DFT results

Q: What does r²SCAN give for a free-standing 1.75 nm thick (100) film of CoSi [P213] (32 atomic layers, both faces Co/Si-terminated and cut 0.87 Å above the next Co/Si layer, with 5.2 N atoms/nm² adsorbed in an ordered layer on the top face, 300 K, current along the more conductive in-plane <100> axis, by projection on atomic spheres) (remark: magnetic here, unlike the bulk, perhaps spuriously; functionals differ widely on its moments)?
A: The relative contribution of adsorbed nitrogen to the ballistic conductance is 1.0 %, the ballistic conductance projected onto layer 1 from the top (Co), normalised to the total is 4.2 %, the ballistic conductance projected onto layer 2 from the top (Si), normalised to the total is 0.3 %, the ballistic conductance projected onto layer 3 from the top (Si), normalised to the total is 0.4 %, the ballistic conductance projected onto layer 4 from the top (Co), normalised to the total is 6.6 % and the ballistic conductance projected onto layer 5 from the top (Co), normalised to the total is 6.6 %.

Q: What does r²SCAN give for a freestanding 1.17 nm thick membrane with (01-11) surface orientation, made of Ta2N [P-3m1] (15 atomic planes, both surfaces ending in Ta 0.18 Å above the adjacent N plane as cut, current in the [2-1-10] direction at 300 K, from atomic-sphere projections)?
A: The ballistic conductance projected onto layer 7 from the top (Ta), normalised to the total is 8.7 % and the ballistic conductance projected onto layer 8 from the top (N), normalised to the total is 1.3 %.

Task: estimate the r²SCAN result for a freestanding 1.76 nm thick membrane with (0001) surface orientation, made of NbSi2 [P6222] (8-layer slab at 300 K, current in the [11-20] direction, from site projections within atomic spheres).
Answer: G_layer/G_total (ballistic, layer 7 from the top, Nb/Si) 11.6 % and G_layer/G_total (ballistic, layer 8 from the top, Nb/Si) 24.2 %

Task: estimate the r²SCAN result for a freestanding 3.66 nm thick membrane with (001) surface orientation, made of Al3Zr [I4/mmm] (25-atomic-layer D023 slab, both terminations Al, each cut 2.14 Å above the adjacent Al/Zr layer below it, 300 K, in-plane current along [010], partitioned by projection onto atomic spheres).
Answer: ballistic conductance projected onto layer 7 from the top (Al), normalised to the total 1.8 %, ballistic conductance projected onto layer 8 from the top (Al), normalised to the total 1.0 %, ballistic conductance projected onto layer 9 from the top (Zr), normalised to the total 8.0 %, ballistic conductance projected onto layer 10 from the top (Al), normalised to the total 1.8 %, ballistic conductance projected onto layer 11 from the top (Zr), normalised to the total 8.0 % and ballistic conductance projected onto layer 12 from the top (Al), normalised to the total 1.0 %